Task: estimate the optB88-vdW//rev-vdW-DF2 result for the reaction Ru(C2H5)(CO)2* → Ru(C2H5)(CO)* + CO* on Ru(0001) (remark: the same calculation in rev-vdW-DF2 missed its lab check).
Answer: activation barrier from the adsorbed reactant 0.22 eV

Task: estimate the RPBE//rev-vdW-DF2 result for the reaction CH3CC* → CH2CC* + H* on Mo(321).
Answer: activation barrier from the adsorbed reactant 0.51 eV